First-principles data

crystal; space group; case; theory; remark; defect formation energy [eV]
ScRbF2Cl2; No. 123; V_{Cl}^{0} center, 24 atoms per supercell, pure elements as reference; DFT-HSE06; doubtful: it includes the strain energy of another functional's geometry; 4.41